The 121Sb Mössbauer spectrum of rhombohedral SnInSb2 [R-3m, #166] was studied in r²SCAN+rVV10, where its antimony isomer shift referenced to InSb equals -1.26 mm/s, its electric quadrupole interaction parameter eQV_zz for antimony equals 0.08 mm/s, its EFG Vzz (Sb) equals -0.184 ×10²¹ V/m² and its Sb quadrupolar asymmetry parameter ηQ equals 0.00.